r2SCAN+rVV10//rev-vdW-DF2 predicts that solid Ga(C5H6ClO2)3 (C5H6ClO2 has SMILES CC(=O)C(Cl)=C(C)[O-]) (molecular crystal, space group C2/c, 2 formula units per primitive cell, hypothetical packing copied from the Al analogue) (remark: the same calculation in rev-vdW-DF2 missed its lab check on differences between like compounds) has a sublimation energy at 0 K without ZPE of 157.6 kJ mol⁻¹ and a subl. enthalpy (298 K, ΔE_static − 2RT approximation) of 152.6 kJ mol⁻¹. r2SCAN-D4//rev-vdW-DF2 gives the sublimation 1/2 Ga2(OtBu)6(s) → GaC12H27O3(g) (molecular crystal, space group P-1, 1 formula unit per primitive cell, hypothetical packing copied from the In analogue, an ordered model of a disordered crystal) (remark: the same calculation in rev-vdW-DF2 missed its lab check on differences between like compounds) a sublimation energy at 0 K without ZPE of 164.2 kJ mol⁻¹ and a ΔH_sub(298 K) of 159.5 kJ mol⁻¹. PBE0-D4//rev-vdW-DF2 predicts that solid Ti(C6H6NO)2(NMe2)2 (C6H6NO has SMILES Cc1cccc([O-])n1) (molecular solid crystallizing in P-1, primitive cell containing 2 formula units) (remark: the same calculation in rev-vdW-DF2 missed its lab check on differences between like compounds) has a sublimation energy at 0 K without ZPE of 112.4 kJ mol⁻¹, a subl. enthalpy (298 K, ΔE_static − 2RT approximation) of 107.5 kJ mol⁻¹ and a static sublimation energy (D4 dispersion term only) of 128.8 kJ mol⁻¹. rev-vdW-DF2 gives the sublimation of Ga2I6 (molecular solid crystallizing in P21/c, primitive cell containing 2 formula units) (remark: this method missed its lab check on differences between like compounds; this functional's sublimation energies depend on the pseudopotentials) a sublimation energy at 0 K without ZPE of 130.5 kJ mol⁻¹, a ΔH_sub(298 K) of 125.6 kJ mol⁻¹, a crystal dissociation energy into unrelaxed monomers of 132.3 kJ mol⁻¹ and a negative of the intramolecular strain energy in the crystal of -1.8 kJ mol⁻¹. rev-vdW-DF2 predicts that the sublimation of 2 mol of solid NbOCl3 to 1 mol of gaseous Nb2Cl6O2 (structural motif: chains, space group: P-421m, formula units per primitive cell: 4) (remark: this method missed its lab check on differences between like compounds; this functional's sublimation energies depend on the pseudopotentials) has a sublimation energy at 0 K without ZPE of 187.0 kJ mol⁻¹ and a ΔH_sub(298 K) of 183.2 kJ mol⁻¹. r2SCAN-D4//rev-vdW-DF2 gives solid W(C12H18)(CO)3 (C12H18 has SMILES Cc1c(C)c(C)c(C)c(C)c1C) (molecular crystal, space group Pbca, 8 formula units per primitive cell, hypothetical packing copied from the Cr analogue) (remark: the same calculation in rev-vdW-DF2 missed its lab check on differences between like compounds) a sublimation energy at 0 K without ZPE of 125.1 kJ mol⁻¹, a subl. enthalpy (298 K, ΔE_static − 2RT approximation) of 120.1 kJ mol⁻¹ and a static sublimation energy (D4 dispersion term only) of 66.1 kJ mol⁻¹. r2SCAN-D4//rev-vdW-DF2 predicts that solid C9H27ClSi4 (SMILES C[Si](C)(C)[Si](Cl)([Si](C)(C)C)[Si](C)(C)C) (molecular crystal, space group Pa-3, 8 formula units per primitive cell) (remark: the same calculation in rev-vdW-DF2 missed its lab check on differences between like compounds) has a sublimation energy at 0 K without ZPE of 84.0 kJ mol⁻¹, a subl. enthalpy (298 K, ΔE_static − 2RT approximation) of 79.1 kJ mol⁻¹ and a static sublimation energy (D4 dispersion term only) of 59.7 kJ mol⁻¹. r2SCAN-D4//rev-vdW-DF2 predicts that solid Ga(C11H13N2O)(Me)2 (C11H13N2O has SMILES CC([O-])=CC(C)=NCc1ccccn1) (molecular crystal, space group Pnma, 4 formula units per primitive cell, hypothetical packing copied from the Al analogue) (remark: the same calculation in rev-vdW-DF2 missed its lab check on differences between like compounds) has a sublimation energy at 0 K without ZPE of 106.9 kJ mol⁻¹, a subl. enthalpy (298 K, ΔE_static − 2RT approximation) of 102.0 kJ mol⁻¹ and a static sublimation energy (D4 dispersion term only) of 69.8 kJ mol⁻¹. r2SCAN-D4//rev-vdW-DF2 predicts that solid Ti(C14H19)Cl3 (C14H19 has SMILES CC1=C(C)C(C)c2c1c(C)[c-](C)c2C) (molecular lattice, space group P212121, primitive-cell Z = 4) (remark: the same calculation in rev-vdW-DF2 missed its lab check on differences between like compounds) has a sublimation energy at 0 K without ZPE of 109.5 kJ mol⁻¹, a subl. enthalpy (298 K, ΔE_static − 2RT approximation) of 104.6 kJ mol⁻¹ and a static sublimation energy (D4 dispersion term only) of 66.2 kJ mol⁻¹. PBE0-D4//rev-vdW-DF2 gives solid Ru(C5H7O3)3 (C5H7O3 has SMILES COC(=O)C=C(C)[O-]) (molecular solid, space group: P-1, formula units per primitive cell: 2, packing: hypothetical, from the Al analog) (remark: the same calculation in rev-vdW-DF2 missed its lab check on differences between like compounds) a sublimation energy at 0 K without ZPE of 133.9 kJ mol⁻¹, a subl. enthalpy (298 K, ΔE_static − 2RT approximation) of 128.9 kJ mol⁻¹ and a static sublimation energy (D4 dispersion term only) of 135.6 kJ mol⁻¹. r2SCAN-D4//rev-vdW-DF2 gives solid-phase FeRu2(CO)12 (molecular crystal, space group Aea2, 4 formula units per primitive cell) (remark: the same calculation in rev-vdW-DF2 missed its lab check on differences between like compounds) a sublimation energy at 0 K without ZPE of 106.0 kJ mol⁻¹, a subl. enthalpy (298 K, ΔE_static − 2RT approximation) of 101.1 kJ mol⁻¹ and a static sublimation energy (D4 dispersion term only) of 72.7 kJ mol⁻¹. rev-vdW-DF2 predicts that solid Co(cod)(C5H5) (molecular solid crystallizing in P21/c, primitive cell containing 4 formula units) (remark: this method missed its lab check on differences between like compounds; this functional's sublimation energies depend on the pseudopotentials) has a sublimation energy at 0 K without ZPE of 104.1 kJ mol⁻¹, a ΔH_sub(298 K) of 98.4 kJ mol⁻¹, a crystal dissociation energy into unrelaxed monomers of 105.2 kJ mol⁻¹ and a negative of the intramolecular strain energy in the crystal of -1.0 kJ mol⁻¹. rev-vdW-DF2 predicts that the sublimation of Nb4F20 (molecular crystal in the C2/m structure, primitive cell of 1 formula unit) (remark: this method missed its lab check on differences between like compounds; this functional's sublimation energies depend on the pseudopotentials) has a sublimation energy at 0 K without ZPE of 112.8 kJ mol⁻¹, a ΔH_sub(298 K) of 108.2 kJ mol⁻¹, a crystal dissociation energy into unrelaxed monomers of 118.1 kJ mol⁻¹ and a negative of the intramolecular strain energy in the crystal of -5.3 kJ mol⁻¹. PBE0-D4//rev-vdW-DF2 gives the sublimation 1/3 Ga3(CH4N)3H6(s) → GaCH6N(g) (CH4N has SMILES C[NH-]) (molecular crystal, space group Pna21, 4 formula units per primitive cell) (remark: the same calculation in rev-vdW-DF2 missed its lab check on differences between like compounds) a sublimation energy at 0 K without ZPE of 150.8 kJ mol⁻¹ and a subl. enthalpy (298 K, ΔE_static − 2RT approximation) of 145.8 kJ mol⁻¹. rev-vdW-DF2 predicts that the sublimation Al2(C4H10NO)2(Me)4(s) → Al2(C4H10NO)2(Me)4(g) (C4H10NO has SMILES CNCCC[O-]) (molecular solid crystallizing in P21/c, primitive cell containing 2 formula units) (remark: this method missed its lab check on differences between like compounds; this functional's sublimation energies depend on the pseudopotentials) has a sublimation energy at 0 K without ZPE of 138.2 kJ mol⁻¹, a ΔH_sub(298 K) of 132.5 kJ mol⁻¹, a crystal dissociation energy into unrelaxed monomers of 146.4 kJ mol⁻¹ and a negative of the intramolecular strain energy in the crystal of -8.2 kJ mol⁻¹. r2SCAN+rVV10//rev-vdW-DF2 predicts that the sublimation of Ru3(CO)12 (molecular solid crystallizing in P21/c, primitive cell containing 4 formula units) (remark: the same calculation in rev-vdW-DF2 missed its lab check on differences between like compounds) has a sublimation energy at 0 K without ZPE of 133.7 kJ mol⁻¹ and a ΔH_sub(298 K) of 127.7 kJ mol⁻¹.